{"compound": "In for Si in plane 3 (site 1, with 2 Ge and 2 Si as neighbours) at a contact of amorphous Ti0.50(Si,Ge)0.50 on Si0.5Ge0.5, sample 3", "method": "a tunnelling model on r²SCAN (VASP, relaxed)", "log₁₀(ρ_c in Ω·cm²)": -9.08}
{"compound": "substitutional B on Si site 1 (2 Ge and 2 Si neighbors) in layer 4 of the a-Ti0.50(Si,Ge)0.50/Si0.5Ge0.5 interface (sample 14)", "method": "a tunnelling model on HSE06 + SOC", "log₁₀(ρ_c in Ω·cm²)": -9.37}
{"compound": "B for Si in plane 1 (site 2, with 3 Co and 4 Si as neighbours) at a contact of amorphous Co0.50Si0.50 on Si, sample 1", "method": "a tunnelling model on HSE06 + SOC", "log₁₀(ρ_c in Ω·cm²)": -8.94}
{"compound": "P substituting for Si in plane 3 (site 2, 4 Si neighbors) at the a-Ti0.50Si0.50/Si interface, sample 10", "method": "a tunnelling model on r²SCAN (VASP, relaxed)", "log₁₀(ρ_c in Ω·cm²)": -9.52}
{"compound": "In substituting for Si in plane 2 (site 1, 4 Si neighbors) at the a-Ti0.50Si0.50/Si interface, sample 12", "method": "a tunnelling model on r²SCAN (VASP, relaxed)", "log₁₀(ρ_c in Ω·cm²)": -8.90}
{"compound": "Al for Si in the film (site 7, with 4 Ti, 2 Ge and 2 Si as neighbours) at a contact of amorphous Ti0.33(Si,Ge)0.67 on Si0.5Ge0.5, sample 4", "method": "a tunnelling model on r²SCAN (VASP, relaxed)", "log₁₀(ρ_c in Ω·cm²)": -8.88}
{"compound": "sample 16 of silicon contacted by amorphous Ti0.50Si0.50 with the Si atom at site 4 of plane 2 (adjacent to 3 Ti and 3 Si) replaced by Sn", "method": "a tunnelling model on HSE06 + SOC", "log₁₀(ρ_c in Ω·cm²)": -8.85}
{"compound": "Ga_Ge on the film side of the a-Ti0.50(Si,Ge)0.50/Si0.5Ge0.5 contact (sample 4, site 6, neighbors: 7 Ti + 1 Ge + 1 Si)", "method": "a tunnelling model on r²SCAN (VASP, relaxed)", "log₁₀(ρ_c in Ω·cm²)": -8.98}
{"compound": "selenium atom replacing silicon at film site 1, with 2 titanium and 4 silicon neighbours, in wide sample 4 of an amorphous Ti0.50Si0.50 contact to silicon", "method": "a tunnelling model on HSE06 + SOC", "log₁₀(ρ_c in Ω·cm²)": -9.14}
{"compound": "sample 10 of silicon contacted by amorphous Ti0.50Si0.50 with the Si atom at site 1 of plane 1 (adjacent to 1 Ti and 4 Si) replaced by B", "method": "a tunnelling model on HSE06 + SOC", "log₁₀(ρ_c in Ω·cm²)": -8.38}
{"compound": "aluminum impurity occupying silicon site 3 in plane 5, surrounded by 4 Si, at an amorphous Ti0.50Si0.50 contact on silicon (wide sample 3)", "method": "a tunnelling model on r²SCAN (VASP, relaxed)", "log₁₀(ρ_c in Ω·cm²)": -9.06}
{"compound": "sample 1 of silicon contacted by amorphous Co0.50Si0.50 with the Si atom at site 2 of plane 1 (adjacent to 3 Co and 4 Si) replaced by In", "method": "a tunnelling model on HSE06 (VASP, unrelaxed)", "log₁₀(ρ_c in Ω·cm²)": -9.12}
{"compound": "Si-site P at the junction of amorphous Ti0.50(Si,Ge)0.50 with Si0.5Ge0.5 (wide sample no. 3, plane 5, site no. 3, local environment: 1 Ge, 3 Si)", "method": "a tunnelling model on r²SCAN (VASP, unrelaxed)", "log₁₀(ρ_c in Ω·cm²)": -9.34}
{"compound": "Ga substituting for Si in plane 3 (site 4, 4 Si neighbors) at the a-Ti0.50Si0.50/Si interface, sample 14", "method": "a tunnelling model on r²SCAN (VASP, relaxed)", "log₁₀(ρ_c in Ω·cm²)": -9.10}
{"compound": "C for Ge in plane 2 (site 5, with 3 Ge and 1 Si as neighbours) at a contact of amorphous Ti0.50(Si,Ge)0.50 on Si0.5Ge0.5, wide sample 9", "method": "a tunnelling model on HSE06 + SOC", "log₁₀(ρ_c in Ω·cm²)": -8.51}
{"compound": "substitutional As on Si site 1 (3 Ge and 1 Si neighbors) in layer 3 of the a-Ti0.50(Si,Ge)0.50/Si0.5Ge0.5 interface (sample 7)", "method": "a tunnelling model on r²SCAN (VASP, relaxed)", "log₁₀(ρ_c in Ω·cm²)": -9.51}
{"compound": "substitutional Se at the Ge site with 4 Ti and 2 Ge neighbours (site 12) on the amorphous side of the a-Ti0.50(Si,Ge)0.50/Si0.5Ge0.5 interface (wide sample 7)", "method": "a tunnelling model on r²SCAN (our DFT code, on VASP's structure, force limit: 0.01)", "log₁₀(ρ_c in Ω·cm²)": -8.83}
{"compound": "Sb for Si in plane 4 (site 1, with 1 Ge and 3 Si as neighbours) at a contact of amorphous Ti0.50(Si,Ge)0.50 on Si0.5Ge0.5, wide sample 6", "method": "a tunnelling model on HSE06 + SOC", "log₁₀(ρ_c in Ω·cm²)": -9.14}
{"compound": "sample 14 of silicon contacted by amorphous Ti0.50Si0.50 with the Si atom at site 4 of plane 2 (adjacent to 3 Ti and 3 Si) replaced by Sb", "method": "a tunnelling model on r²SCAN (VASP, relaxed, cutoff ev: 420, force limit: 0.015, spin orbit: False)", "log₁₀(ρ_c in Ω·cm²)": -9.31}
{"compound": "In for Si in plane 2 (site 4, with 1 Hf and 4 Si as neighbours) at a contact of amorphous Hf0.50Si0.50 on Si, sample 4", "method": "a tunnelling model on HSE06 + SOC", "log₁₀(ρ_c in Ω·cm²)": -8.53}
{"compound": "P_Si in the film at the a-Ni0.50Si0.50/Si interface (sample 3, site 1, neighbors: 1 Ni, 3 Si)", "method": "a tunnelling model on HSE06 + SOC", "log₁₀(ρ_c in Ω·cm²)": -8.56}
{"compound": "B substituting for Si in plane 2 (site 2, 4 Si neighbors) at the a-Hf0.50Si0.50/Si interface, sample 1", "method": "a tunnelling model on HSE06 + SOC", "log₁₀(ρ_c in Ω·cm²)": -8.96}
{"compound": "sample 1 of silicon contacted by amorphous Pt0.50Si0.50 with the Si atom at site 4 of plane 1 (adjacent to 1 Pt and 3 Si) replaced by Sb", "method": "a tunnelling model on r²SCAN (VASP, relaxed)", "log₁₀(ρ_c in Ω·cm²)": -9.11}
{"compound": "P for Ge in plane 3 (site 1, with 4 Ge as neighbours) at a contact of amorphous Ni0.50Ge0.50 on Ge, sample 3", "method": "a tunnelling model on r²SCAN (VASP, relaxed)", "log₁₀(ρ_c in Ω·cm²)": -9.59}